- TiCs2F2Br4 (C2/m): DFT-HSE06 onset of strong absorption (10 per μm) 3.115 eV, reflectance at 589 nm 9.175 %, refractive index at 589 nm 1.869, extinction coefficient at 589 nm 0.000, refractive index at 193 nm 1.434, extinction coefficient at 193 nm 0.199
- Na2AlH5 (P4/mmm): DD-PBE0 onset of strong absorption (10 per μm) 7.322 eV, reflectance at 589 nm 5.562 %, refractive index at 589 nm 1.617, extinction coefficient at 589 nm 0.000, refractive index at 193 nm 1.992, extinction coefficient at 193 nm 0.019